Crystal, Symmetry, Method, E_f [eV per atom]
Ag5OF5, C2/m, r2SCAN meta-GGA, -1.0
MgSe2, R-3m, r2SCAN meta-GGA, -0.9
Rb3Ge2Cl7, I4/mmm, r2SCAN+rVV10, -1.6
MnIr2Ga8, C2/m, r2SCAN meta-GGA, -0.2
C18H12N2O, Pc, r2SCAN+rVV10, 0.0
Ca5TiSn4(BO3)10, P-1, r2SCAN meta-GGA, -2.7
NaTl2TiBr6, P-1, r2SCAN+U+rVV10, -1.3
ZnN2F2, P-3m1, r2SCAN+rVV10, -1.5
BaZn2Al6, P4/mmm, r2SCAN meta-GGA, -0.1
Er2Re3Si5, P4/mnc, r2SCAN meta-GGA, -0.6
La3Ru3Ga, Cmcm, r2SCAN meta-GGA, -0.3
CoNi2Rh, Pmm2, r2SCAN meta-GGA, 0.0
C8HN4O2Rb, P21/c, r2SCAN+rVV10, -0.2
Mn4Co3, R-3, r2SCAN meta-GGA, -0.2
Fe2NiSi, P4/mmm, r2SCAN meta-GGA, -0.3
Y4GeSbTe2, P2/m, r2SCAN+rVV10, -1.5